First-principles data

[DFT-PBEsol] Ti3Co [P63/mmc]: density of electronic states g(E) within roughly 0.2 eV on either side of the Fermi level = 1.571 states/eV per atom
[r2SCAN0] GaZn₂AgTe₄ [I-42m, no. 121]: calculated VBM–CBM gap = 2.6 eV
[DFT-r2SCAN] MoNi5 [Cmmm]: bulk modulus B0 = 239 GPa
[r2SCAN+D3(BJ)] Sn₂SiGeSe₈ [P-1, no. 2]: CBM effective mass = 0.44 m_e
[MACE-MPA-0 (machine-learned potential)] CaHfGeO5 [C2/c], +3% biaxial strain in the (001) plane: average volume per atom = 14 Å^3/atom
[DFT-PBEsol] VTiZr₂As₂ [Immm, no. 71]: density of electronic states g(E) within roughly 0.4 eV on either side of the Fermi level = 0.535 states/eV per atom, highest zone-center phonon frequency of the computed cell = 332.7 cm⁻¹
[optPBE-vdW] MnW₃Hf₂ [R-3m, no. 166]: average volume per atom = 17 Å^3/atom
[evGW0@PBEsol] ScInO₃ [R3c, no. 161]: calculated VBM–CBM gap = 4.4 eV